Calculated properties

Compound	Symmetry	Method	Elastic constant C44 [GPa]
MgCoNi2C	P4/mmm	SevenNet-0 (machine-learned potential)	22.08